formula	space group	system	theory	result
C2CrHf	R-3m, No. 166	-	SevenNet-0 (machine-learned potential)	frequency of the lowest Γ-point optical mode (negative values denote imaginary frequencies) 120.8 cm^-1
Zr2Si (dizirconium silicide)	I4/mcm, No. 140	(001) plane strained biaxially by +1.5%	LDA	D(E) averaged from about 0.2 eV below to about 0.2 eV above EF 0.499 states/eV per atom